| Compound | System | Theory | Remark | ΔE relative to the polar Pca2_1 phase [meV per formula unit] |
|---|---|---|---|---|
| Ca,Ta co-doped antipolar orthorhombic Pbca ZrO2 with 6.25% Ca and 12.5% Ta on the cation sites | stress-free, one quasi-random Zr26Ta4Ca2O64 cell | DFT-PBEsol | not checked against measurements | -8.2 |
| antipolar orthorhombic (Pbca) HfO2 with Y on 3.12% of the cation sites and P on 3.12% of the cation sites | stress-free, one quasi-random Hf30YPO64 cell | HSE06 on r2SCAN+rVV10 geometries | not checked against measurements | 2.5 |
| Ca/Mo co-doped tetragonal HfO2 (P42/nmc) with 3.12% Ca and 3.12% Mo on the cation sites | stress-free, one quasi-random Hf30CaMoO64 cell | DFT-PBEsol | the same calculation in r2SCAN+rVV10 missed its lab check | 43.1 |
| P21/c monoclinic phase of ZrO2 with Sr dopants on 3.12% of cation sites and W co-dopants on 3.12% | stress-free, one quasi-random Zr30SrWO64 cell | DFT (LDA) | not checked against measurements | -31.7 |